Calculated properties

According to r2SCAN, the (100) surface of PrCrO4 in I41/amd (7.2 Å film) has a density of states within about 0.2 eV of the Fermi energy of 0.275 states/eV per atom, a spin polarization ratio near the Fermi energy of 100 % and a maximum spin magnetic moment on a single atom of 1.788 μ_B.
At the r2SCAN+D3(BJ)-ATM level, Cd substituting for Cu in a sheet of CuC4N2H4Cl2 (1 in 4) shows a net μ_spin per cell of 3 μ_B and a maximum spin magnetic moment on a single atom of 0.622 μ_B.